First-principles data

crystal	case	functional	remark	result
bare Pt(111)	ordered monolayer of the phosphonic acid C6H7O3P (R-PO(OH)2 → RPO3* + H2, R = phenyl)	BEEF-vdW on rev-vdW-DF2 geometries	this kind of calculation missed its lab check	grafting density giving the lowest per-molecule energy (of 3.75, 4.28 and 5) 3.75 molecules/nm²
clean gold (111) surface	ordered monolayer of the phosphonic acid C12H11O3P (R-PO(OH)2 → RPO3H* + ½ H2, R = biphenyl-4-yl)	r2SCAN+rVV10 on rev-vdW-DF2 geometries	this kind of calculation missed its lab check; without the herringbone reconstruction	grafting density giving the lowest per-molecule energy (of 3.43, 3.92 and 4.58) 4.58 molecules/nm²
clean aluminum (111) surface	ordered monolayer of the carboxylic acid C7HF5O2 (R-COOH → RCOO* + ½ H2, R = pentafluorophenyl)	BEEF-vdW on rev-vdW-DF2 geometries	this kind of calculation missed its lab check	grafting density giving the lowest per-molecule energy (of 2.9, 3.63 and 4.15) 3.63 molecules/nm²
bare WC(0001), ending in W	ordered monolayer of the thiol C18H38S (R-SH → RS* + ½ H2, R = octadecyl)	optB88-vdW on rev-vdW-DF2 geometries	this kind of calculation missed its lab check	grafting density giving the lowest per-molecule energy (of 3.9, 4.55 and 5.47) 3.90 molecules/nm²
clean (10-10) facet of GaN	ordered monolayer of the carboxylic acid C12H24O2 (R-COOH → RCOO* + H*, R = undecyl, H* on a surface anion)	r2SCAN+rVV10 on rev-vdW-DF2 geometries	this kind of calculation missed its lab check	grafting density giving the lowest per-molecule energy (of 2.43, 3.04 and 4.06) 2.43 molecules/nm²
clean (110) facet of RuAl	ordered monolayer of the carboxylic acid C19H38O2 (R-COOH → RCOO* + ½ H2, R = octadecyl)	BEEF-vdW on rev-vdW-DF2 geometries	this kind of calculation missed its lab check; r2SCAN+rVV10's magnetism here may be an artefact	grafting density giving the lowest per-molecule energy (of 3.19, 3.99 and 5.32) 3.99 molecules/nm²
Ge(111), with one H on each top Ge atom	ordered monolayer of the alkyne C14H26 (Ge-H* + R-C≡CH → Ge-CH=CHR*, R = dodecyl)	optB88-vdW on rev-vdW-DF2 geometries	this kind of calculation missed its lab check	surface density that minimises the energy per molecule, of the two values 3.61 and 4.81 4.81 molecules/nm²
pristine (010) surface of β-Ga2O3	ordered monolayer of the carboxylic acid C13H26O2 (R-COOH → RCOO* + H*, R = dodecyl, H* on a surface anion)	r2SCAN+rVV10 on rev-vdW-DF2 geometries	this kind of calculation missed its lab check	grafting density giving the lowest per-molecule energy (of 1.46, 2.91 and 4.37) 1.46 molecules/nm²
clean (100) facet of TiN	ordered monolayer of the sulfonic acid C10H5F17O3S (R-SO3H → RSO3* + ½ H2, R = 1H,1H,2H,2H-perfluorodecyl)	BEEF-vdW on rev-vdW-DF2 geometries	this kind of calculation missed its lab check	grafting density giving the lowest per-molecule energy (of 2.8, 3.2 and 3.74) 2.80 molecules/nm²
clean wurtzite ZnO(10-10)	ordered monolayer of the thiol C2H6S (R-SH → RS* + H*, R = ethyl, H* on a surface anion)	rev-vdW-DF2	this kind of calculation missed its lab check	grafting density giving the lowest per-molecule energy (of 2.98, 3.98 and 4.47) 2.98 molecules/nm²
clean silver (111) surface	ordered monolayer of the alcohol C10H5F17O (R-OH → RO* + ½ H2, R = 1H,1H,2H,2H-perfluorodecyl)	rev-vdW-DF2	this kind of calculation missed its lab check	grafting density giving the lowest per-molecule energy (of 2.32, 2.78 and 3.47) 2.78 molecules/nm²
bare monoclinic ZrO2(-111) substrate	ordered monolayer of the carboxylic acid C12H24O3 (R-COOH → RCOO* + H*, R = 11-hydroxyundecyl, H* on a surface anion)	rev-vdW-DF2	this kind of calculation missed its lab check	surface density that minimises the energy per molecule, of the two values 2.25 and 4.51 2.25 molecules/nm²